crystal & space group & system & theory & remark & result \\
\hline
Ti2Ru3Ni & R-3m & - & DFT-PBEsol & - & cell volume per atom 14.2 Å^3/atom \\
MnGa2Sn6 & P-62m & - & DFT-PBEsol & not the ground state & lowest zone-center optical phonon frequency (negative if imaginary) 41.41 cm-1 \\
BaCaZnAs2 & Cmc21 & - & DFT-PBEsol & - & m_e* 0.28 mₑ \\
Li2TiF6 & P-31m & +1.12% shear strain between [0001] and [1-100] & DFT (r2SCAN) & - & strain energy per atom 0.198 meV/atom; shear stress 0.565 GPa \\